[HISS] Sc3Zr (11-20) (P-6m2, No. 187), 8.1 Å thick film: near-Fermi-level density of states (DOS, window half-width ≈ 0.2 eV) = 0.973 states/eV per atom